Computed values

r²SCAN+rVV10 run on Fd-3m Ge(100) grown on I4_1/amd BaCu2O2(001) finished: work of interfacial separation = 1.54 J/m^2, shortest nearest-neighbor distance across the interface = 1.88 angstrom, dipole-induced potential shift at the interface = 1.95 eV
r²SCAN+rVV10 run on Fd-3m PrPt2(110) grown on Im-3m W(110) finished: work of interfacial separation = 4.09 J/m^2, shortest nearest-neighbor distance across the interface = 2.48 angstrom, work function difference (PrPt2 minus W) = -1.49 eV
r²SCAN+rVV10 run on Fm-3m Pt(111) grown on P4_2/mnm MoO2(100), fit 2 finished: work of interfacial separation = 1.79 J/m^2, shortest nearest-neighbor distance across the interface = 2.01 angstrom, work function difference (Pt minus MoO2) = -0.405 eV
r²SCAN+rVV10 run on P6_3/mmc Cr2AlC(0001) grown on P6_3/mmc WS2(0001) (remark: this method failed a lab check: work of separation) finished: work of interfacial separation = 1.81 J/m^2
r²SCAN+rVV10 run on P63/mmc Nb2GaC(0001) on Fd-3m NdPt2(111) finished: work of interfacial separation = 3.63 J/m^2, shortest nearest-neighbor distance across the interface = 2.74 angstrom, work function difference (Nb2GaC minus NdPt2) = 0.747 eV
r²SCAN+rVV10 run on Fd-3m ZnAl2O4(100) grown on F-43m NbFeSb(100), fit 2 finished: work of interfacial separation = 2.55 J/m^2, shortest nearest-neighbor distance across the interface = 1.94 angstrom, dipole-induced potential shift at the interface = 1.07 eV
r²SCAN+rVV10 run on Cmcm Ta3N5(001) grown on R-3 CaSnF6(01-12) finished: work of interfacial separation = 1.04 J/m^2, shortest nearest-neighbor distance across the interface = 2.05 angstrom, dipole-induced potential shift at the interface = -0.447 eV
r²SCAN+rVV10 run on P4/nmm CaHI(001) on R-3m NaTmS2(10-14) finished: work of interfacial separation = 0.363 J/m^2, shortest nearest-neighbor distance across the interface = 3.28 angstrom, dipole-induced potential shift at the interface = -0.430 eV